Cu (Fm-3m), ordered alloy with Sc on 1 of 16 Cu sites, neutral Cu15Sc cell of symmetry Im-3m, in tension along [110], other stresses relaxed
functional: RPBE
remark: not checked against measurements; earlier instabilities weren't tested
ideal strength in tension (first peak of the true stress vs. strain curve): 3.36 GPa
critical engineering strain ε<sub>c</sub> at peak tensile stress: 6.2 %
relative change in theoretical tensile strength σ<sub>th</sub> vs. the pure host: -24.1 %